Computed values

DFT-r2SCAN run on platinum dialuminide in Fm-3m, #225, nickel diffusion via vacancies, Al-site substitutional–vacancy pair, vacancy also on the Al site finished: QB(Ni, TS) from Bader charge analysis = -0.34 e, magnetic moment of Ni at the transition state = 0 μ_B, transition-state relaxation volume = -6.3 Å³, d_min(Ni-Al) at the TS = 2.49 Å, d_min(Ni-Pt) at the TS = 2.50 Å
DFT-r2SCAN run on an extra Ni atom in amorphous TiSi2O6, charge +1, mean over cells' lowest sites (remark: a learned potential made the glass) finished: net atomic charge of Ni from Bader analysis = 0.82 e, net magnetic moment (spin) = 1 μ_B
DFT-r2SCAN run on an extra Ni atom in amorphous In2O3, charge +3, mean over cells (remark: a learned potential made the glass) finished: Q_Bader(Ni) at the saddle point of the migration path = 1.21 e, transition-state total magnetic moment for migration = 1 μ_B, distance between Ni and the closest neighboring atom in the activated state of migration = 1.73 Å, deformation energy of the glass at the diffusion transition state = 5.24 eV
r2SCAN on r2SCAN+rVV10 geometries run on bare Pnma-NiSi(010) (shortest cell edge along b), surface Ni atom (bonded to 5 Si, and to Cl and Nb of the adsorbate; 0.3 Å above the adsorbate-free surface's top heavy atom) beside reacted NbCl5 (split into Cl3Nb (on Ni and Si), Cl (on Si) and Cl (on Ni and Si)), 0.89 nm⁻² coverage (remark: the thin slab distorts; the surface is metastable, as it has a lower form; other products may be lower) finished: ground-state partial charge on Ni from Bader analysis = -0.21 e, Bader charge on core-ionised Ni, counting the hole's positive charge = 0.12 e